Computed values

compound & space group & case & functional & remark & result & lab value \\
\hline
orthorhombic KBa$_{3}$AgHgBi$_{2}$ & Pmm2, #25 & (100)-oriented surface & r2SCAN+rVV10 & may be polar & surface energy γ 0.5 J m⁻² & - \\
orthorhombic TlPO$_{3}$ & P2$_{1}$2$_{1}$2$_{1}$, #19 & (012)-oriented surface & r²SCAN & - & surface energy γ 0.2 J m⁻² & - \\
monoclinic BeAl$_{2}$SiN$_{4}$ & Pc, #7 & - & r²SCAN & - & mass density 3.27 g/cm^3; energy relative to competing phases 19 meV atom⁻¹; atomization energy per atom 5.85 eV/atom & - \\
orthorhombic DyHf$_{3}$Ir$_{2}$ & Pmc2$_{1}$, #26 & - & r²SCAN & 4f levels left out & calculated band gap 0.0 eV & - \\
hexagonal Re$_{4}$Os$_{2}$Ir & P6$_{3}$/mmc, #194 & - & r²SCAN & - & ΔH$_{f}$ -0.1 eV/atom & - \\
tetragonal La$_{2}$Rh$_{3}$CuGe$_{4}$ & P$\bar{4}$m2, #115 & - & r²SCAN & - & ΔH$_{f}$ -0.8 eV/atom & - \\
rhombohedral Fe$_{4}$CoGe$_{2}$ & R$\bar{3}$m, #166 & (0001)-oriented surface & r²SCAN & - & workfunction 4.2 eV & - \\
rutile-type ZrO$_{2}$ & - & - & r2SCAN with independent particles and G0W0's gap & - & ν$_{d}$ 40.4; spread of the absorption onset energy E$_{onset}$ between polarisations 0.10 eV; ion-clamped dielectric constant within the independent-particle approximation (IPA) 4.12; maximum theoretical power conversion efficiency (PCE) of a solar absorber layer 500 nm thick 0.0 %; absorption coefficient at 230 nm 0.00 per μm & ZrO2 (tetragonal, P42/nmc): electronic permittivity 4.9 (orientation average) \\
triclinic Mg$_{3}$CdSb$_{8}$ & P1, #1 & - & r2SCAN+rVV10 & - & mass density 4.51 g/cm^3; energy relative to competing phases 77 meV atom⁻¹; atomization energy per atom 2.57 eV/atom & - \\
cubic InSb$_{3}$O$_{6}$ & Ia$\bar{3}$, #206 & (110)-oriented surface & r2SCAN+rVV10 & perhaps lowered by a distortion & surface energy γ 0.0 J m⁻² & - \\
hexagonal SrPt & P6$_{3}$/mmc, #194 & - & r2SCAN with spin-orbit coupling & - & signed inversion gap at the r2SCAN level (positive if normal, negative if inverted) -1.64 eV & - \\
tetragonal TiNb$_{4}$MoSn$_{2}$ & P$\bar{4}$m2, #115 & - & phonons alone in r2SCAN, at 300 K & - & electron λ$_{mfp}$ (300 K, r2SCAN) 0.8 nm & - \\
tetragonal Zr$_{2}$CoCuSn$_{2}$ & P$\bar{4}$m2, #115 & - & r²SCAN & - & V/N 19 Å3/atom & - \\
AuAlSnTe4 & I-4 & - & r²SCAN & - & mass density 6.10 g/cm^3; energy relative to competing phases 23 meV atom⁻¹; atomization energy per atom 3.05 eV/atom & - \\
RhIrS3 & R-3 & temperature: 600, bands: hse06, carriers: electrons, doping: 19 & phonons at Γ and the response to a field (r2SCAN+rVV10) & - & AMSET input static dielectric constant ε$_{0}$ 19.4; effective energy of the polar optical phonons 38 meV & - \\
orthorhombic Pd$_{3}$Zn$_{4}$ & Immm, #71 & (017)-oriented surface & r²SCAN & - & workfunction 4.7 eV & - \\
RbMoO3 & Pm-3m & - & r²SCAN & - & bulk modulus K 203 GPa & - \\
tetragonal ScWC$_{2}$ & I4$_{1}$/amd, #141 & - & GGA-PBEsol & - & ΔH$_{f}$ -0.4 eV/atom & - \\
orthorhombic Hf$_{2}$TiPt$_{3}$Zn$_{3}$ & Pnma, #62 & - & r²SCAN & - & bulk modulus K 148 GPa & - \\
Rh2O3(II)-type Fe$_{2}$O$_{3}$ & - & gap: HSE06, wavelength: 193, thickness: 500 & r2SCAN+U with independent particles and HSE06's gap, at long wavelengths & - & index of refraction n(λ → ∞) at the independent-particle level 2.42; independent-particle birefringence Δn in the long-wavelength limit 0.110 & Fe2O3 (haematite, R-3c): size of the birefringence 0.28 (at 589 nm); Fe2O3 (hematite, R-3c): refractive index 2.988 \\
monoclinic Ni$_{4}$ScIn$_{6}$SnO$_{16}$ & P2/m, #10 & - & r2SCANh & - & ΔH$_{f}$ -1.8 eV/atom & - \\
tetragonal In$_{2}$PS & P4/mmm, #123 & - & r²SCAN & - & bulk modulus K 79 GPa & - \\
cubic Al$_{2}$Sn$_{2}$O$_{7}$ & Fd$\bar{3}$m, #227 & - & r²SCAN & - & shear modulus μ 93 GPa; Young's modulus of elasticity 245 GPa & - \\
cubic AcSn$_{3}$ & Pm$\bar{3}$m, #221 & - & DFT-LDA & - & V/N 28 Å3/atom & - \\